Computed values

formula & space group & case & method & remark & result \\
\hline
reaction Sc(Me-amd)Cp2* → Sc(CH3NC(CH3)NCH2)Cp2* + H* on Al/Sc-terminated Al3Sc(111) precovered with 2.0 (Cp) per nm² & - & 2.03 nm² cell, Me-amd: N,N'-dimethylacetamidinate & RPBE//rev-vdW-DF2 & the reactant is unbound in this method, so this means little & activation barrier from the adsorbed reactant 1.34 eV \\
monoclinic ZrO2 & P21/c & Y on Zr's site, net spin 2 μB at charge +1 and 1 μB at charge 0, in a metastable form at charge 0 & HISS & the same atoms are lower as another defect & mass-weighted displacement ΔQ between the charge states (+1/0) 4.79 amu^½ Å; largest displacement of an atom between the charge states (+1/0) 0.35 Å \\
bare MgO(100) & - & ordered monolayer of the sulfonic acid C8H18O3S (R-SO3H → RSO3* + H*, R = octyl, H* on a surface anion), 3.79 molecules per nm², 1 per cell & BEEF-vdW on rev-vdW-DF2 geometries & this kind of calculation missed its lab check; such changes were mostly too negative & change in work function on coating (the step in the vacuum level, with no band bending) 0.92 eV \\
Si(100)-(2×1), with one F on each dimer atom & - & one impact of a neutral 25 eV F atom, incident along the normal, on a line that passes 1.31 Å from Si 2.5 Å below the top and 0.63 Å from Si 3.9 Å below the top, slab at 0 K, depths below the host's highest atom, negative above it & r²SCAN molecular dynamics & one trajectory, not a mean & gain in potential energy (at 542.8 fs) 9.49 eV \\
amorphous InGaO_x (In/Ga = 1/2) & - & Ga atom (neighbours O at 1.84, 1.88 and 1.90 Å; H at 1.51 Å; nearest metal In at 2.85 Å; 1.51 Å from the defect) at an O vacancy holding one H (charge -1; as H on metal; the missing O was bonded to 1 In and 2 Ga; nearest metals Ga at 1.7 Å, Ga at 1.9 Å, In at 2.2 Å, In at 3.2 Å and Ga at 3.5 Å) & r²SCAN & not checked against measurements; a learned potential made the glass; the structure isn't a minimum in HSE06; metals trap two of the electrons, and in HSE06 such forms are almost never as stable as charge +1; without the cell's charged background, about 0.2 eV higher per unit of positive charge; with the core hole its sign may differ & initial-state Ga 1s binding-energy shift (relative to its element's mean in the defect-free film) -0.22 eV; initial-state Ga 1s binding-energy shift (relative to the same atom without the defect) -0.08 eV \\
α-cristobalite SiO2(101) with 4.9 single silanols per nm² & - & band of the Si-O stretch of OH bonded to Si (mixed with the bend of OH bonded to Si; motion of the slab's own bonds; 6 modes per cell) at the reacting site after the step O-SiMe3* + [AlMe2(OiPr)]2 → O-Al2Me3(OiPr)2* + SiMe4 (earlier: SiMe3(NMe2) binds at O-H and loses NMe2 as HNMe2), 1.6 nm² cell & GGA-PBEsol & the product may have lower forms & mean length of the stretching bonds 1.638 Å \\
Al(N(CH3)2)3 adsorbed on Al-terminated RuAl(100) precovered with 1.9 dmbd per nm² & - & 1.61 nm² cell, dmbd: 2,3-dimethylbutadiene & rev-vdW-DF2 & this method missed its lab check on clean surfaces & adsorption energy (negative if bound) -0.71 eV \\
amorphous InGaZnO_x (In/Ga/Zn molar ratio 1/2/1) & - & Ga atom (neighbours O at 1.84, 1.92 and 1.93 Å; nearest metal Ga at 2.85 Å; 3.09 Å from the defect) with the most spin in its sphere at an O vacancy holding one H (charge 0; as H on metal; the missing O was bonded to 1 In and 2 Ga; nearest metals Ga at 1.8 Å, Ga at 2.3 Å, Ga at 3.1 Å, In at 3.4 Å and Ga at 3.5 Å) & LAK on r²SCAN geometries & a learned potential made the glass; this form is never the stable one in HSE06 & net s spin on the atom (in its PAW sphere) 0.206 electrons; net p spin on the atom (in its PAW sphere) 0.128 electrons; net d spin on the atom (in its PAW sphere) -0.001 electrons \\
fluorinated β-Ga2O3(010), with 11.6 F per nm² & - & ligand transfer F* + SiCl(CH3)3 → Cl* + SiF(CH3)3, which hands Cl to a top Ga atom (originally bonded to 3 F and 2 O), 1.37 nm² cell & RPBE//r²SCAN+rVV10 & not checked against measurements; the surface is metastable, as it has a lower form & adsorption energy before reaction (negative if bound) 0.21 eV; reaction energy (from the separated reactants to the separated products) -0.56 eV; reaction energy (from the separated reactants to the adsorbed products, before desorption) -0.28 eV; desorption energy of the gaseous product -0.28 eV \\
Zn$_{2}$SnO$_{4}$ (P$_{4122}$) doped with 1.5×10^21 cm^-3 Si on Zn sites (6.25% substitution) & - & ordered neutral dopants, site CN = 4 (O neighbors), undoped-host lattice (r2SCAN), site sym. 2, w/o SOC & LAK on r²SCAN geometries & the same calculation in HSE06 missed its lab check; another form is close in energy, and other methods may prefer it & rise of the absorption edge (undoped host with as many electrons in rigid bands) 1.902 eV; optical effective mass (undoped host with as many electrons in rigid bands) 0.575 m_e; unscreened plasma energy (undoped host with as many electrons in rigid bands) 2.72 eV \\
AlN & - & palladium incorporated on the aluminum sublattice, charge +1, spin 1, about C3v symmetry, nucleus: Pd with 4 N at 2.00 to 2.05 Å, part of the defect and with the most spin & PBEsol on HSE06 geometries & - & net spin on the atom (in its Voronoi cell) 0.758 electrons \\
exit-channel complex of the gas-phase Rh(CH$_{2}$CHCH$_{2}$)(CO)$_{2}$ + SiCl(CH$_{3}$)$_{3}$ → RhCl(CO)$_{2}$ + Si(CH$_{2}$CHCH$_{2}$)(CH$_{3}$)$_{3}$ ligand exchange & - & multiplicity: singlet & ωB97X-D3(BJ) & - & Si-C distance (bond that the reaction forms) 1.90 Å; Si-C Mayer bond order (bond that the reaction forms) 0.99 \\
α-Al2O3 & R-3c & Ta on Al's site, charge +1, spin 1/2, about C1 symmetry, nucleus: O with 3 Al at 1.86 to 2.04 Å and 1 Ta at 2.09 Å, 2.09 Å from the atom with the most spin & HSE06 & - & principal ¹⁷O hyperfine value (smallest in size) 0.05 MHz; principal ¹⁷O hyperfine value (middle in size) 0.92 MHz; principal ¹⁷O hyperfine value (largest in size) -14.3 MHz; core-polarization part of the isotropic ¹⁷O hyperfine coupling 2.39 MHz \\
wurtzite-structure AlN containing 8.33 at.% magnesium and 8.33 at.% silicon relative to total cations & - & (0001) film, +2% biaxial strain, one Al$_{40}$Mg$_{4}$Si$_{4}$N$_{48}$ SQS, lowest-barrier unconstrained switching path found, 48 f.u. & LDA & not checked against measurements & switching barrier 76.7 meV per formula unit \\
hydroxylated hexagonal La$_{2}$O$_{3}$(0001) (10.0 OH/nm²) & - & surface O atom (bonded to 3 La, and to Al of the adsorbate; 0.8 Å below the adsorbate-free surface's top heavy atom) beside the adsorbed product of the step O-AlEt2* + H2O → O-AlEt(OH)* + C2H6 (earlier: AlEt3 monomer binds at O-H and loses Et as C2H6), adsorbed at an areal density of 0.83/nm² & PBEsol ΔSCF on r²SCAN+rVV10 geometries & its lab check passed, but had no case like this; one of several forms of this termination; the surface is metastable, as it has a lower form; the product may have lower forms; a little less sure, as it converged slowly & core-level O 1s binding energy (from the vacuum level of the adsorbate-free surface, calibrated to one measured line) 533.04 eV \\
CH$_{3}$C(CH$_{2}$)NCHCH* dissociation to CH$_{2}$C(CH$_{2}$)NCHCH* and H* on NiSi(010) with mixed Ni/Si termination (indexed with b < a < c) & - & - & RPBE//rev-vdW-DF2 & not checked against measurements & reaction energy (each species adsorbed separately) 0.11 eV \\
the reaction TiCl2* + H* → TiCl* + HCl* on Si/Ti-terminated Ti5Si3(0001) & - & - & harmonic transition-state theory on rev-vdW-DF2 & this method missed its lab check on barriers; the program warned about an electronic state; the path's real top is probably higher; probably too high; only an estimate, as no saddle converged & log10 of the forward rate constant in s⁻¹ (200 °C, per site at unit coverages) -23.9; log10 of the forward rate constant in s⁻¹ (300 °C, per site at unit coverages) -17.0; log10 of the forward rate constant in s⁻¹ (400 °C, per site at unit coverages) -12.1; log10 of the backward rate constant in s⁻¹ (300 °C, per site at unit coverages) 9.7 \\
Be-doped 3C-SiC (F-43m) with 3.12% of the C sites substituted (1.5×10²¹ cm⁻³) & - & periodic dopant array, charge state q = 0, cell fixed to the undoped r2SCAN lattice, local symmetry -42m, no SOC & HSE06 on r²SCAN geometries & not checked against measurements; another form is close in energy, and other methods may prefer it; the valence band edge is ill-defined & calculated mean energy of the majority-spin Be p level in the gap (above the valence band edge) 0.17 eV; calculated bottom of the majority-spin Be p level in the gap (above the valence band edge) 0.17 eV; calculated top of the majority-spin Be p level in the gap (above the valence band edge) 0.17 eV; filling of the majority-spin Be p level in the gap 100 %; share on Be of the majority-spin Be p level in the gap 27 % \\
luzonite Ga3AlAs4 & P-43m & Cl on As's site, an ordered alloy & HSE06 & - & distance from the Cl atom to its nearest neighbour, Al (charge 0) 2.25 Å; displacement of the Cl atom from the lattice site (charge 0) 0.97 Å \\
amorphous InGaZnO_x (In/Ga/Zn molar ratio 2/3/1) & - & O atom (bonded to 1 In and 2 Ga; 3.58 Å from the defect) at an O vacancy (charge +2; the missing O was bonded to 3 In; nearest metals In at 2.2 Å, In at 2.4 Å, In at 2.7 Å, Ga at 2.8 Å and Zn at 3.3 Å) & r²SCAN & such values missed their lab check; a learned potential made the glass & quadrupole coupling C_Q of ¹⁷O 4.12 MHz; field-gradient asymmetry η 0.82 \\
FePt & P4/mmm, No. 123 & cleavage on the (001) plane, CuAu-type (L1₀) structure & GGA-PBEsol & this method missed its lab check; leaves out plastic flow and lattice trapping & Griffith mode-I fracture toughness (lowest over the crack front's directions) 1.24 MPa m^0.5; Griffith mode-I fracture toughness (highest over the crack front's directions) 1.28 MPa m^0.5 \\
NH$_{2}$/NH-terminated β-Si$_{3}$N$_{4}$(0001) (6.0 NH$_{2}$ nm⁻², 6.0 NH nm⁻²) & - & reaction N-H* + Ni(acac)2 → N-Ni(acac)* + Hacac (first ligand exchange), lateral cell area of 1.50 nm² & HSE06-D3(BJ)//r²SCAN+rVV10 & r2SCAN+rVV10 missed its lab check on barriers; a spin crossing wasn't calculated & activation barrier (from the adsorbed state) 1.86 eV; transition-state energy (relative to the separated reactants) 0.25 eV; reverse barrier (from the adsorbed products) 0.45 eV \\
wurtzite BeO & P6$_{3}$mc, No. 186 & oxygen vacancy, spin state with total moment 1 μB for defect charge -3 and 0 μB for defect charge -4, metastable form of the defect at charge -3 & HISS & one charge is never the lowest (negative U); the same atoms are lower as another defect; an unsure charge correction & mass-weighted displacement ΔQ between the charge states (-3/-4) 2.59 amu^½ Å; largest displacement of an atom between the charge states (-3/-4) 0.72 Å \\
TiSi2 & Cmcm & dissolved Ge, rich limits set by the pure elements or spontaneous vacancies, ignoring other compounds & RPBE on r²SCAN geometries & the same calculation in r2SCAN missed its lab check & equilibrium activation energy of diffusion by Si vacancies, from its most stable site (Ti-rich) 0.70 eV; equilibrium activation energy of diffusion by Si vacancies, from its most stable site (Si-rich) 1.39 eV \\